DFT results

HSE06 on r2SCAN geometries predicts that an O atom (bonded to 2 In and 1 Ga; 3.32 Å from the defect) at an O vacancy holding one H (charge -1; as H on metal; the missing O was bonded to 2 In and 1 Ga; nearest metals Ga at 2.0 Å, In at 2.6 Å, In at 2.9 Å, Ga at 2.9 Å and Zn at 3.3 Å) in amorphous InGaZnO4 of low density (5.53 g/cm³) (remark: such values missed their lab check; a learned potential made the glass; metals trap two of the electrons, and in HSE06 such forms are almost never as stable as charge +1) has a nuclear quadrupole coupling constant C_Q of ¹⁷O of 5.55 MHz.
r2SCAN+rVV10 gives the etch step (*O)SiF3 + HBr(g) → *OH + SiBrF3(g) (HBr breaking the last Si-O back bond; once the site has reacted with 2 HF) on α-cristobalite SiO2 cut along the (101) plane and hydroxylated to 4.9 Q³ Si–OH groups per nm² (A_cell = 1.63 nm²) (remark: this method missed its lab check on barriers; a higher saddle may lie on the way; the saddle covers only a later part of the step; the saddle covers only part of the step) an energy barrier for the back reaction from the adsorbed product complex of 0.87 eV.